Computed values

CSi7 (Cm, monoclinic), biaxial ε∥ = -0.75%, (001) plane by PBE -> density of states N(E) averaged over approximately EF ± 0.2 eV 0.045 states/eV per atom